Task: estimate the r²SCAN+U result for WTa2O6 (space group P42/mnm).
Answer: electron density of states mass 1.7 m_e, effective density of conduction states at 300 K 5.3e+19 per cm³, distance to the next conduction band of its spin 0.56 eV, hole mass 1.4 m_e, hole density of states mass 6.1 m_e and effective density of valence states at 300 K 3.8e+20 per cm³

Task: estimate the r2SCAN result for ZnPtCa (space group Pnma).
Answer: interband ε2 (3 eV) 10 and interband ε2 (5 eV) 4.5

Task: estimate the r2SCAN result for Ba3Bi2InO9 (space group P-3m1).
Answer: states at the Fermi level per eV per atom of its element (Ba 5d) 0.001, states at the Fermi level per eV per atom of its element (Bi 6s) 0.12, states at the Fermi level per eV per atom of its element (Bi 6p) 0.019, states at the Fermi level per eV per atom of its element (In 5s) 0.018, states at the Fermi level per eV per atom of its element (In 5p) 0.019 and states at the Fermi level per eV per atom of its element (O 2p) 0.053

Task: estimate the r²SCAN shifted to the HSE06 gap+SOC result for Sr2PoO4 (space group Pbam).
Answer: refractive index at long wavelengths 2.22, electronic permittivity 4.95, refractive index at 589 nm 2.38, birefringence at long wavelengths 0.122, birefringence at 589 nm 0.117 and onset of direct absorption at 1 per μm 2.52 eV

Task: estimate the r²SCAN+rVV10 result for GaAgTeSe (space group Cc).
Answer: hole mass (at 22° from the normal to the ab plane) 0.20 m_e, hole mass (along b) 0.66 m_e and hole mass (at 22° from a) 0.78 m_e

Q: What does r2SCAN give for Ni2Ca3 (space group Cmmm)?
A: The electrons per atom (filled shells, Ni 3d) is 9.1 and the band centre from the Fermi level (filled shells, Ni 3d) is -1.58 eV.

Task: estimate the r2SCAN result for MoNbTa6 (space group Cmmm).
Answer: states at Fermi level with spin-orbit coupling 1.20 per eV per atom

Task: estimate the r2SCAN result for CuIn2 (space group Fm-3m).
Answer: wavelength (dip in reflectance) 730 nm and reflectance (dip in reflectance) 53 %

Task: estimate the r²SCAN+U result for Rb5NpF9 (space group Cmc21).
Answer: mean Bader basin volume (Rb) 25.2 Å³, mean Bader basin volume (Np) 15.3 Å³ and mean Bader basin volume (F) 16.1 Å³

Q: What does r2SCAN give for Ir9CoCr2 (space group P4/mmm)?
A: The states at Fermi level with spin-orbit coupling is 0.87 per eV per atom and the cohesive energy with spin-orbit coupling is 5.91 eV/atom.

Q: What does r²SCAN+rVV10 give for Zr4SnTe5 (space group C2/m)?
A: The interband ε2 (0.5 eV) is 17, the interband ε2 (0.75 eV) is 12, the interband ε2 (1 eV) is 16, the interband ε2 (1.25 eV) is 16, the interband ε2 (1.5 eV) is 13 and the interband ε2 (2 eV) is 12.

Task: estimate the r2SCAN result for SmSF (space group P4/nmm).
Answer: bulk modulus 112 GPa